Calculations on As at the Hf position (AsHf) in monoclinic HfO2 (P21/c) (charge +1, no free-carrier scattering, 1e20 defects/cm³, averaged over directions) with r2SCAN + T-matrix and Boltzmann transport (remark: this method missed its lab check on dopants that give free carriers; the defect's scattering is probably a little low; the host's anharmonic force constants fit less well than usual) yield a lattice thermal conductivity at 200 K of 16.5 W/(m K), a lattice thermal conductivity at 400 K of 8.44 W/(m K) and a lattice thermal conductivity at 600 K of 5.87 W/(m K).
Calculations on the reaction O-V(C5H5)* + H2O → O-V(OH)* + CpH (co-reactant's ligand exchange; following O-H* + VCp2 → O-V(C5H5)* + CpH; the grafted V is bonded to one O and one OH of the surface) on SiO2(101) surface (α-cristobalite) bearing 4.9 OH/nm² as single silanols (1.63 nm² cell) with HSE06-D3(BJ)//r2SCAN+rVV10 (remark: r2SCAN+rVV10 missed its lab check on barriers; a lower path may exist) yield an activation barrier (from the adsorbed state) of 1.30 eV, a transition-state energy (relative to the separated reactants) of 0.47 eV, a reverse barrier (from an intermediate) of 0.84 eV and an overall barrier (largest rise from any state to a later one, desorption included) of 1.81 eV.
With r2SCAN, we obtain for an O atom (bonded to 2 In, 1 Ga and 1 Zn; 3.40 Å from the defect) at an O vacancy (charge 0; the missing O was bonded to 2 In and 2 Zn; nearest metals Zn at 1.4 Å, Zn at 1.5 Å, In at 2.4 Å, In at 2.6 Å and Zn at 3.6 Å) in a-In–Ga–Zn–O with cation ratio In:Ga:Zn = 3:1:1 (remark: not checked against measurements; a learned potential made the glass; with the core hole its sign may differ) an initial-state O 1s binding-energy shift (relative to its element's mean in the defect-free film) of 0.47 eV and an initial-state O 1s binding-energy shift (relative to the same atom without the defect) of -0.06 eV.
With HSE06, we obtain for Ag on Ga's site in β-Ga2O3 (C2/m) (charge -1, spin 1/2, on the Ga site with 6 O at a mean 2.00 Å, about C1 symmetry, nucleus: Ga with 4 O at 1.81 to 1.87 Å, 3.29 Å from the atom with the most spin) a quadrupole coupling eQVzz/h of ⁶⁹Ga of -18.4 MHz, a field-gradient asymmetry η of 0.72, a net spin on the atom (in its Voronoi cell) of 0.001 electrons, a net s spin on the atom (in its PAW sphere) of -0.001 electrons and a net d spin on the atom (in its PAW sphere) of 0.001 electrons.
Calculations on the band of the umbrella of GeH3 bonded to Si (one mode per cell) at the reacting site after the step Ge2H6(g) → GeH3* + GeH3* (at the two atoms of one dimer (bare Si and bare Sn)) on H/Si(001)-(2×1) (fully covered apart from the reacting sites) (2.4 nm² cell) with PBEsol (remark: not checked against measurements; the product may have lower forms; rough, from few k-points) yield an infrared intensity (per cell, summed over both in-plane directions) of 110 km/mol.
Calculations on Re at the Si position (ReSi) in beta-Si3N4 (charge 0, spin 1/2, about Cs symmetry, nucleus: Si with 4 N at 1.72 to 1.74 Å, 3.31 Å from the atom with the most spin, mean of 2 alike) with HSE06 yield a net spin on the atom (in its Voronoi cell) of 0.008 electrons, a net s spin on the atom (in its PAW sphere) of 0.003 electrons, a net p spin on the atom (in its PAW sphere) of 0.004 electrons and a net d spin on the atom (in its PAW sphere) of 0.001 electrons.
Calculations on one impact of a neutral 25 eV H atom on pristine TiN(100) (incident along the normal, on a line that passes 1.08 Å from N at the top and 1.12 Å from Ti 0.2 Å below the top, slab at 0 K, depths below the host's highest atom, negative above it) with r2SCAN molecular dynamics (remark: the total energy wasn't well conserved; one trajectory, not a mean; leaves out the loss to the electrons, which may be larger) yield a gain in potential energy (at 5.7 fs) of 1.52 eV, a gain in potential energy (at 6.8 fs) of 9.50 eV, a gain in potential energy (at 19.5 fs) of 6.83 eV, a gain in potential energy (at 25.6 fs) of 19.35 eV, a gain in potential energy (at 33.3 fs) of 6.04 eV and a gain in potential energy (at 49.1 fs) of 11.46 eV.
Calculations on Pd at the Al position (PdAl) in wurtzite AlN (charge -3, no free-carrier scattering, averaged over directions) with r2SCAN + T-matrix and Boltzmann transport (remark: this method missed its lab check on dopants that give free carriers; the defect's scattering is probably a little low) yield a threshold defect concentration (lowering the lattice thermal conductivity at 300 K by 10%) of 2e+18 cm⁻³ and a threshold defect concentration (lowering the lattice thermal conductivity at 300 K by 50%) of 2.8e+19 cm⁻³.
Calculations on Mn on Ga's site next to interstitial Be in wurtzite GaN (P63mc) (charge +1, Cs symmetry, local vibrational mode: the 7th highest of 7, in a phonon gap) with r2SCAN (remark: its lab check passed, but had no case like this) yield a harmonic wavenumber of 453 cm-1 and a harmonic wavenumber (¹⁵N in place of ¹⁴N at an N 1.73 Å from the defect's Be) of 446 cm-1.
Calculations on Mn at the Ti position (MnTi) in anatase TiO2 (net spin 3 μB at charge 0 and 4 μB at charge -1) with HISS (remark: this method missed its lab check) yield a transition level above valence band (0/-1) of 2.48 eV and a transition level below conduction band (0/-1) of 1.98 eV.
Calculations on S at the N position adjacent to a vacant B site (SN–VB) in c-BN (charge +1, spin 1/2, about Cs symmetry, nucleus: N with 3 B at 1.53 to 1.56 Å, 2.86 Å from the atom with the most spin) with HSE06 (remark: may be spin-contaminated) yield an isotropic ¹⁴N hyperfine coupling a of -52.2 MHz, an axial ¹⁴N hyperfine coupling b (A∥ = a + 2b) of -29.5 MHz, a quadrupole coupling eQVzz/h of ¹⁴N of 2.53 MHz, a field-gradient asymmetry η of 0.08, a net spin on the atom (in its Voronoi cell) of -0.526 electrons and a net s spin on the atom (in its PAW sphere) of -0.025 electrons.
Calculations on Ni on Hf's site in HfSiO4 (I41/amd) (charge -1, spin 3/2, about Cs symmetry, nucleus: Si with 4 O at 1.62 Å, 2.82 Å from the atom with the most spin) with DD-PBE0 on HSE06 geometries (remark: the isotropic part lacks core polarization) yield an isotropic ²⁹Si hyperfine coupling a of 5.45 MHz and an axial ²⁹Si hyperfine coupling b (A∥ = a + 2b) of 0.53 MHz.
Calculations on Hf on Nb's site in NbC (Fm-3m) with optB86b-vdW on r2SCAN geometries (remark: not checked against measurements) yield a solution energy (against bulk Hf and bulk Nb) of -0.87 eV.
Calculations on an ordered monolayer of the sulfonic acid C4H10O3S (R-SO3H → RSO3* + ½ H2, R = butyl) on bare Ag(111) surface (4.63 molecules per nm², 1 per cell) with BEEF-vdW on rev-vdW-DF2 geometries (remark: this kind of calculation missed its lab check; such changes were mostly too negative) yield a change in work function on coating of -0.90 eV.
With HSE06 on r2SCAN geometries, we obtain for an O atom (bonded to 1 In, 1 Ga and 2 Zn; to 1 Ga and 2 Zn without the defect; 2.78 Å from the defect) at an O vacancy (charge +2; the missing O was bonded to 2 In, 1 Ga and 1 Zn; nearest metals Ga at 2.1 Å, Zn at 2.4 Å, In at 2.4 Å, In at 2.7 Å and Ga at 3.0 Å) in a-In–Ga–Zn–O with cation ratio In:Ga:Zn = 2:1:2 (remark: such values missed their lab check; a learned potential made the glass; includes a lasting rearrangement of the glass) a quadrupole coupling C_Q of ¹⁷O of 3.09 MHz.
With HSE06+rVV10 on r2SCAN+rVV10 geometries, we obtain for Re adatom on a free-standing 1T-PtS2 monolayer containing a single top-layer S vacancy (remark: the same calculation in r2SCAN+rVV10 missed its lab check; the saddle is unconfirmed) an energy relative to the free atom (at the transition state for passing through) of -0.82 eV.